{"compound": "Zn_Al point defect close to the interface of amorphous Al₂O₃ on amorphous InGa₃Zn₂O₈", "system": "interface 1, depth 5.2 Å into a-Al₂O₃, 6 oxygen neighbors", "method": "r2SCAN", "remark": "one site in one model; shallow levels aren't counted", "stable charge with the Fermi level at the VBM of amorphous InGa3Zn2O8 [e]": 0.00, "stable charge with the Fermi level at the CBM of amorphous InGa3Zn2O8 [e]": -1}
{"compound": "an O vacancy with added N near the interface of amorphous HfO2 on amorphous InGa3Zn2O8", "system": "0.2 Å into the amorphous HfO2 from interface 1", "method": "HISS", "remark": "one site in one model; shallow levels aren't counted; includes a wider rearrangement of the stack; a more oxidized form may be more stable", "stable charge with the Fermi level at the VBM of amorphous InGa3Zn2O8 [e]": 5}